Computed values

1. RbAuAs₂ (C2/m, No. 12): HSE06 calculated least direct gap 0.58 eV
2. YMnAl (P4/nmm, No. 129): r2SCAN density 4.35 g/cm³, energy above competing phases 58 meV/atom, cohesive energy 3.97 eV/atom, states at Fermi level 0.49 per eV per atom
3. alpha-As₂Te₃: rev-vdW-DF2 density 6.15 g/cm³, energy above competing phases -11 meV/atom [measured: density 6.25 g/cm³ (monoclinic)]
4. HBr₂ (P1̄, No. 2): r2SCAN+rVV10 net moment 0.0 μB per atom
5. KBrF (I4/mmm, No. 139): r2SCAN+rVV10 energy of formation -2.0 eV per atom
6. AgGaSiSe₄ (I4̄, No. 82): HSE06 calculated band gap 2.6 eV [measured: AgGaSiSe4 (orthorhombic): band gap 2.63 eV]
7. RbNaCu₂O₄ (P1̄, No. 2): r2SCAN+rVV10 density 4.26 g/cm³, energy above competing phases 38 meV/atom, cohesive energy 3.84 eV/atom
8. LiMnF₄ (P1̄, No. 2): r2SCAN+U volume 16 Å³ per atom
9. Co₃(P₂O₇)₂ (P2₁/c, No. 14): r2SCAN+U energy of formation -2.0 eV per atom
10. Cs₂NaScI₆ (Fm3̄m, No. 225): DD-r2SCANH with spin-orbit coupling excess of the least direct gap over the band gap by DD-r2SCANH 0.00 eV
11. NaNiCrCl6 (P-31c): PBE calculated band gap 0.7 eV
12. NbVRuAl (F4̄3m, No. 216): PBE energy of formation -0.4 eV per atom
13. PTeO₃F₃ (P2₁/c, No. 14): r2SCAN energy of formation -2.1 eV per atom
14. S (R-3): rev-vdW-DF2 density 2.33 g/cm³, energy above competing phases 31 meV/atom [measured: density 2.14 g/cm³ (epsilon rhombohedral (S6 rings))]
15. NiH (F4̄3m, No. 216): PBE energy of formation 0.0 eV per atom [measured: NiH (Fm-3m): formation enthalpy -4.4 kJ/mol]
16. C15 EuPt₂: PBE shear modulus 59.2 GPa, Young's modulus 155 GPa
17. Sr₂Mg₂Mn₂Ge₃ (I4mm, No. 107): r2SCAN density 4.37 g/cm³, cohesive energy 3.27 eV/atom
18. ZnMn₂Cl₆ (P4₂/mnm, No. 136): r2SCAN+U volume 22 Å³ per atom
19. Cs₂SnF₆ (P3̄m1, No. 164): r2SCAN+rVV10 energy of formation -3.1 eV per atom
20. BeSe (P6₃mc, No. 186): HSEsol net moment 0.0 μB per atom
21. K₂(NH₃)H₂ (Amm2, No. 38): PBE volume 17 Å³ per atom
22. SbCl₅·H₂O (P1, No. 1): r2SCAN+D4 volume 23 Å³ per atom
23. SnO2 (P-3m1): r2SCAN+rVV10 density 6.34 g/cm³, cohesive energy 4.77 eV/atom [measured: SnO2 (P42/mnm): density 6.99 g/cm³; SnO2 (tetragonal, P42/mnm): cohesive energy 1370 kJ/mol, or 4.733 eV per atom (atomization energy at 0 K)]
24. CuV₂S₄ (I4₁/amd, No. 141): r2SCAN energy of formation -1.0 eV per atom